the aqueous oxidation of the Ge-Si bond of Ge(SiH3)(OH)2-SiH3 (a cluster model of SiGe) by H2O2, 6 further explicit waters, etchant at 1 mol/L, multistep oxidation | ωB97M-V/SMD//B3LYP-D4 (remark: this method missed its lab check; the change with temperature is unreliable; ωB97M-V's barriers for Ge and SiGe are far above those from measured etch rates) | Gibbs free energy of activation ΔG‡ at 80 °C for the greatest climb from the reactants or any previously reached minimum: 94.0 kJ/mol | base-10 logarithm of the per-bond Eyring rate in s⁻¹ at 80 °C and an etchant concentration of 1 mol L⁻¹: -1.0
aqueous cleavage of the In-O bond of In(OH)2(H2O)-OGa(OH)2(H2O) (a cluster model of an oxide of In, Ga, Zn or Sn, such as IGZO or ITO) by H2O2 (keeping its O-O bond), plus 3 explicit H2O, etchant conc. 1 M, route beginning with attachment of the incoming group to the metal | ωB97M-V/SMD//B3LYP-D4 (remark: this method missed its lab check; the change with temperature is unreliable; the metal has fewer neighbors than in many solids, so may react far more easily than its film; the metal may hold too few waters; ωB97M-V's barriers on metals are below measured ones; forms with a further bridge, which can be much lower, were left out) | Gibbs free energy of activation ΔG‡ at 80 °C for the greatest climb from the reactants or any previously reached minimum: 43.8 kJ/mol | base-10 logarithm of the per-bond Eyring rate in s⁻¹ at 80 °C and an etchant concentration of 1 mol L⁻¹: 6.4
aqueous hydrolysis of the silicon model compound Si(SiH$_3$)$_3$-SiH$_3$ at the Si-Si bond, direct mechanism in pure water, no adduct, 3 extra explicit H2O | ωB97M-V/SMD//B3LYP-D4 (remark: this method missed its lab check; the change with temperature is unreliable) | Gibbs free energy of activation ΔG‡ at 80 °C for the greatest climb from the reactants or any previously reached minimum: 163.5 kJ/mol | log10 of the pseudo-first-order Eyring rate constant per bond in s⁻¹ at 80 °C in pure water: -11.3 | Gibbs free energy of activation ΔG‡ at 160 °C for the greatest climb from the reactants or any previously reached minimum: 175.4 kJ/mol | log10 of the pseudo-first-order Eyring rate constant per bond in s⁻¹ at 160 °C in pure water: -8.2
aqueous reaction Si(OH)$_3$-NHSiH$_3$ + HF$_2$⁻ (Si–N scission, SiN_x cluster model), 3 extra explicit H2O, [etchant] = 1 M, associative pathway | ωB97M-V/SMD//B3LYP-D4 (remark: this method missed its lab check; the change with temperature is unreliable; ωB97M-V's Si-N barriers are far below those from measured etch rates) | Gibbs free energy of activation ΔG‡ at 80 °C for the greatest climb from the reactants or any previously reached minimum: 69.0 kJ/mol | base-10 logarithm of the per-bond Eyring rate in s⁻¹ at 80 °C and an etchant concentration of 1 mol L⁻¹: 2.7
aqueous cleavage of the In-N bond of [In(OH)3-NH2]⁻ (a cluster model of InN in an alkali) by HF with H3O⁺, extra explicit H2O: 3, etchant: 1 mol/L, preassociated, pathway: metal binds incoming ligand first | ωB97M-V/SMD//B3LYP-D4 (remark: this method missed its lab check; the change with temperature is unreliable; the metal has fewer neighbors than in many solids, so may react far more easily than its film; the metal may hold too few waters; ωB97M-V's barriers on metals are below measured ones) | Gibbs free energy of activation ΔG‡ at 80 °C for the greatest climb from the reactants or any previously reached minimum: 47.2 kJ/mol | base-10 logarithm of the per-bond Eyring rate in s⁻¹ at 80 °C and a pre-associated etchant concentration of 1 mol L⁻¹: 5.9
aqueous hydrolysis of the silicon model compound Si(SiH$_3$)(OH)$_2$-SiH$_3$ at the Si-Si bond, direct mechanism in pure water, no adduct, 3 extra explicit H2O | ωB97M-V/SMD//B3LYP-D4 (remark: this method missed its lab check; the change with temperature is unreliable) | Gibbs free energy of activation ΔG‡ at 80 °C for the greatest climb from the reactants or any previously reached minimum: 96.4 kJ/mol | log10 of the pseudo-first-order Eyring rate constant per bond in s⁻¹ at 80 °C in pure water: -1.4 | Gibbs free energy of activation ΔG‡ at 160 °C for the greatest climb from the reactants or any previously reached minimum: 110.5 kJ/mol | log10 of the pseudo-first-order Eyring rate constant per bond in s⁻¹ at 160 °C in pure water: -0.4
Si(NH2)3-NHSi(OH)3 + H2O reaction in aqueous solution (Si–N cleavage, silicon nitride cluster model), in neat water with 3 additional explicit waters, associative route | ωB97M-V/SMD//B3LYP-D4 (remark: this method missed its lab check; the change with temperature is unreliable; probably overstates the barrier, as another protonated group would leave first; ωB97M-V's Si-N barriers are far below those from measured etch rates) | ΔG‡(80 °C, largest rise from reactants or any earlier minimum, incl. off-path): 67.6 kJ/mol | log10 of the pseudo-first-order Eyring rate constant per bond in s⁻¹ at 80 °C in pure water: 2.9 | ΔG‡(160 °C, largest rise from reactants or any earlier minimum, incl. off-path): 70.6 kJ/mol | log10 of the pseudo-first-order Eyring rate constant per bond in s⁻¹ at 160 °C in pure water: 4.4
aqueous cleavage of the Ge-Ge bond of GeH2(GeH3)-GeH3 (a cluster model of germanium) by acid hydrolysis with H3O⁺, 3 extra explicit H2O, [etchant] = 1 M, direct route, no adduct | ωB97M-V/SMD//B3LYP-D4 (remark: this method missed its lab check; the change with temperature is unreliable; ωB97M-V's barriers for Ge and SiGe are far above those from measured etch rates) | Gibbs free energy of activation ΔG‡ at 80 °C for the greatest climb from the reactants or any previously reached minimum: 203.2 kJ/mol | base-10 logarithm of the per-bond Eyring rate in s⁻¹ at 80 °C and an etchant concentration of 1 mol L⁻¹: -17.2 | Gibbs free energy of activation ΔG‡ at 160 °C for the greatest climb from the reactants or any previously reached minimum: 218.2 kJ/mol | base-10 logarithm of the per-bond Eyring rate in s⁻¹ at 160 °C and an etchant concentration of 1 mol L⁻¹: -13.4